WSi2 (I4/mmm), (211) surface, outer planes as cut: Si/Si/W/Si at depths of 0.0/0.5/0.9/1.4 Å, axes: 3.2 × 3.2 × 7.9 Å by rev-vdW-DF2 (remark: not checked against measurements) -> WF 5.21 eV [experimental value: WSi2 (I4/mmm): work function 4.7 eV (approximate mid-value of reported values)]
nickel(110) by r2SCAN+rVV10 -> WF 4.40 eV
tungsten (110) surface with a quarter of its top-layer atoms replaced by titanium by r2SCAN+rVV10 (remark: the added element's arrangement is assumed) -> WF 4.87 eV
NiSi (nickel monosilicide) (Pnma, No. 62), (201) surface, outer planes as cut: Ni/Si/Ni/Si at depths of 0.0/0.1/0.3/0.6 Å, axes: 5.2 × 3.4 × 5.6 Å by r2SCAN+rVV10//rev-vdW-DF2 (remark: not checked against measurements) -> WF 4.95 eV [experimental value: NiSi (Pnma): work function 4.7 eV]
ZrSi2 (Cmcm), (131) surface, outer planes as cut: Zr/Si/Si/Zr at depths of 0.0/0.1/1.9/2.0 Å, axes: 3.7 × 14.8 × 3.7 Å by RPBE//rev-vdW-DF2 (remark: not checked against measurements) -> WF 3.23 eV [experimental value: ZrSi2 (Cmcm): work function 3.95 eV]
copper (111) surface with a quarter of its top-layer atoms replaced by zirconium by RPBE (remark: the added element's arrangement is assumed) -> WF 3.42 eV
Rh2Si (Pnma, No. 62), (101) surface, outer planes as cut: Rh/Si/Rh/Rh at depths of 0.0/0.2/0.6/1.4 Å, axes: 5.5 × 3.9 × 7.4 Å by rev-vdW-DF2 (remark: not checked against measurements) -> WF 4.70 eV
rhodium (111) surface with a quarter of its top-layer atoms replaced by tungsten by PBEsol (remark: the added element's arrangement is assumed) -> WF 5.32 eV
Pt2Si (I4/mmm), (110) surface, outer planes as cut: Pt2/Si/Pt2/Si at depths of 0.0/1.4/2.8/4.2 Å, axes: 4.0 × 4.0 × 6.0 Å by r2SCAN+rVV10//rev-vdW-DF2 (remark: not checked against measurements) -> WF 5.39 eV [experimental value: Pt2Si (I4/mmm): work function 5.6 eV (approximate mid-value of reported values)]
cobalt (0001) surface with a quarter of its top-layer atoms replaced by indium by RPBE (remark: the added element's arrangement is assumed) -> WF 4.10 eV
Al3Ti (titanium trialuminide) (I4/mmm, No. 139), (103) surface, outer planes as cut: Al/Al/Ti/Al at depths of 0.0/0.6/1.1/1.7 Å, axes: 3.8 × 3.8 × 8.6 Å by RPBE//rev-vdW-DF2 (remark: not checked against measurements) -> WF 4.22 eV
PtAl2 (platinum dialuminide) (Fm-3m, No. 225), (331) surface, outer planes as cut: Al/Pt/Al/Al at depths of 0.0/0.3/0.7/1.4 Å by optB88-vdW//rev-vdW-DF2 (remark: not checked against measurements) -> WF 4.59 eV
silver(111) by RPBE -> WF 4.25 eV
Al3Ta (I4/mmm), (001) surface, outer planes as cut: AlTa/Al2/AlTa/Al2 at depths of 0.0/2.1/4.3/6.4 Å, axes: 3.8 × 3.8 × 8.6 Å by RPBE//rev-vdW-DF2 (remark: not checked against measurements) -> WF 4.29 eV [experimental value: Al3Ta (phase not stated): work function 3 eV (1500 K, approximate)]
MoSi2, (3 2 -1) surface, C11b structure, unreconstructed, vicinal to (110), second lowest-energy edge termination in PBEsol at midway chemical potentials, whose least coordinated atom is Si with 5 neighbours, with 1 more Si atom per period than the crystal and its terraces would have by r2SCAN+rVV10 on rescaled PBEsol geometries (remark: not checked against measurements) -> WF 4.78 eV
CuAl2 (copper dialuminide) (I4/mcm, No. 140), (100) surface, outer planes as cut: Al2/Cu2/Al2/Al2 at depths of 0.0/1.0/1.9/3.0 Å, axes: 6.0 × 6.0 × 4.9 Å by rev-vdW-DF2 (remark: not checked against measurements) -> WF 4.55 eV